DFT results

At the r²SCAN+rVV10 level, Na2VCl6 [P-3, No. 147] shows a density of 2.36 g/cm³, an energy above competing phases of 31 meV/atom and a cohesive energy of 3.42 eV/atom.